Computed values

r2SCAN run on amorphous In-Ga oxide (In:Ga = 3:1), In atom (bonded to 6 O at 2.14 to 2.23 Å), defect-free, quenched sample 5 (remark: such values missed their lab check, which had only other elements; a learned potential made the glass; the sign means little, as η is near 1) finished: C_Q (e²qQ/h) of ¹¹⁵In = -46 MHz, η_Q = 0.91
HSE06 on r²SCAN geometries run on a-InGaZnO (In:Ga:Zn = 3:1:2), In atom (bonded to 5 O; to 6 O without the defect; 2.09 Å from the defect) at an O vacancy with one H 2.8 Å away (charge -1; as H on metal; the missing O was bonded to 2 In, 1 Ga and 1 Zn; the metals nearest to the vacant site are In at 1.5 Å, In at 2.1 Å, Zn at 2.2 Å, Ga at 2.2 Å and Ga at 3.4 Å) (remark: such values missed their lab check, which had only other elements; a learned potential made the glass; metals trap two of the electrons, and in HSE06 such forms are almost never as stable as charge +1) finished: C_Q (e²qQ/h) of ¹¹⁵In = 178 MHz
LAK on r²SCAN geometries run on amorphous In-Ga-Zn oxide (In:Ga:Zn = 2:1:2), In atom (with a share of the trapped electrons; neighbours O at 2.08, 2.10 and 2.12 Å; nearest metal Zn at 2.56 Å; 5.11 Å from the defect) at interstitial H (charge -1; as a hydroxyl; nearest metals Zn at 2.6 Å, Zn at 2.7 Å, In at 2.7 Å, Ga at 3.0 Å and Zn at 3.2 Å) (remark: such values missed their lab check, which had only other elements; a learned potential made the glass; it may ionize in a larger cell; metals trap two of the electrons, and in HSE06 such forms are almost never as stable as charge +1; includes a lasting rearrangement of the glass) finished: C_Q (e²qQ/h) of ¹¹⁵In = -277 MHz, η_Q = 0.15
r2SCAN run on amorphous In-Ga-Zn oxide (In:Ga:Zn = 1:1:4), In atom (bonded to 6 O; 3.74 Å from the defect) at interstitial H (charge +1; as a hydroxyl; nearest metals Zn at 2.4 Å, Zn at 2.5 Å, Zn at 2.5 Å, Zn at 2.7 Å and In at 3.2 Å) (remark: such values missed their lab check, which had only other elements; a learned potential made the glass) finished: C_Q (e²qQ/h) of ¹¹⁵In = 43 MHz, η_Q = 0.63